First-principles data

With r²SCAN+rVV10, we obtain for RbGdSe$_2$ (P6$_3$/mmc) a formation energy from the elements of -2.01 eV atom⁻¹.
With r²SCAN+SOC, we obtain for C$_{12}$H$_{14}$N$_2$O$_3$S (P-1) a valence-band spin splitting of 0.00 meV, an α (VB spin splitting) of 0.00 eV Å, a SOC-induced conduction-band spin splitting of 0.00 meV and a spin-splitting strength α in the conduction band of 0.00 eV Å.
Calculations on K$_2$TlCrCl$_8$ (P2/m) with r²SCAN+U+rVV10 yield a site-projected magnetic moment of Cr of 2.71 μ_B.
Calculations on C6H16Cl6N4O4Re (P-1) with r²SCAN+rVV10 yield a single-crystal elastic constant C24 of -6.4 GPa, a single-crystal elastic constant C25 of -3.3 GPa, a single-crystal elastic constant C26 of -2.4 GPa, a single-crystal elastic constant C34 of -2.0 GPa, a single-crystal elastic constant C35 of 1.1 GPa and a single-crystal elastic constant C36 of 3.4 GPa.
With r²SCAN, we obtain for Cs$_3$Rb$_2$ReO$_6$ (C2/m) a shortest Re–O distance of 1.90 Å, a shortest Rb–O distance of 2.84 Å and a shortest Cs–O distance of 2.85 Å.
With r²SCAN, we obtain for Zr$_2$CrZn$_{16}$ (R3m) an average volume per atom of 14.8 Å3/atom.
With r²SCAN, we obtain for Ru$_5$PdAl$_6$ (Immm) an unscreened plasma frequency of 4.96 eV, an rms electron group velocity at E$_F$ of 4.42 ×10⁵ m/s, an interconnect figure of merit ρλ of 10.6 ×10⁻¹⁶ Ω m², a ħω_p,min of 4.32 eV, a largest intraband plasma frequency of 5.39 eV and a ρ$_{0λ}$ along the best axis of 9.62 ×10⁻¹⁶ Ω m².
With r²SCAN, we obtain for ZrPt$_2$Al$_4$ (Pnma) a reflectivity (450 nm) of 49 %, a reflectivity (550 nm) of 50 %, a reflectivity (633 nm) of 50 % and a reflectivity (650 nm) of 51 %.
Calculations on Y$_6$Fe$_2$Cu (Immm) with r²SCAN yield a net spin moment of 0.00 μB per atom.
Calculations on Ta5Ga4 (P63/mcm) with r²SCAN yield a ρλ product along the least favorable axis of 29.4 ×10⁻¹⁶ Ω m².
With r²SCAN, we obtain for YHf$_4$S$_8$ (R-3m) an EFG V$_{zz}$ (Y) of -0.95 ×10²¹ V/m² and an asymmetry parameter of the electric field gradient at Y of 0.00.
Calculations on Ni$_{10}$Sn$_5$P$_3$ (P-1) with r²SCAN yield a nickel 3d density of states at the Fermi energy per eV per nickel atom of 0.40, a tin 5s density of states at the Fermi energy per eV per tin atom of 0.062, a tin 5p density of states at the Fermi energy per eV per tin atom of 0.28 and a phosphorus 3p density of states at the Fermi energy per eV per phosphorus atom of 0.27.